ordered In0.25Ga0.75Te (space group P3m1)
functional: DFT (LDA)
remark: doubtful: the gap is so narrow that the bands may be inverted
conduction-band effective mass: 0.06 m₀